Computed values

cubic Cd4 S1 Te3 [No. 215] / PBEsol / computed band gap: 0.5 eV
BiSbSeTe2, sheet / LDA / computed band gap: 0.6 eV
Sn6S2SeTe3 [C2/m], (010) surface, 19.3 Å film / PBEsol / computed band gap: 0.0 eV
Ca2 F2 S1, (11-20)-oriented film, thickness t ≈ 10 Å (ordered-cell indices), Pb substitution at the outermost Ca sites / HSE06 / computed band gap: 3.1 eV